First-principles data

According to r2SCAN+rVV10, one triplet O2 molecule in amorphous TiSi2O6 (at one cell's bottleneck, in a ring of 3 Ti, 4 Si and 7 O atoms, centred 1.98 Å from the nearest atom of the undisturbed glass, closest contact O to O 2.39 Å, at the transition state) (remark: a learned potential made the glass; the search can miss sites where the gas takes an electron or reacts) has a highest harmonic vibrational wavenumber of the guest in the rigid glass of 1620 cm-1, a 2nd highest harmonic frequency of the guest (host atoms fixed) of 280 cm-1, an ω$_{harm}$ of the guest (3rd highest mode, fixed host) of 220 cm-1, a guest harm. vib. freq. (4th highest, glass fixed) of 140 cm-1 and a guest harm. vib. freq. (5th highest, glass fixed) of 100 cm-1.
According to r2SCAN+rVV10, one He atom in amorphous MgSiO$_{3}$ network (at one cell's bottleneck, in a ring of 2 Mg, 3 Si and 5 O atoms, centred 1.75 Å from the nearest atom of the undisturbed glass, closest contact He to O 2.10 Å, at the transition state) (remark: a learned potential made the glass) has a highest harmonic vibrational wavenumber of the guest in the rigid glass of 710 cm-1 and a 2nd highest harmonic frequency of the guest (host atoms fixed) of 510 cm-1.